According to r²SCAN+SOC, the Rh2YB2C(100) surface in I4/mmm (d_slab = 7.5 Å) has a surface energy σ of 2.02 J/m².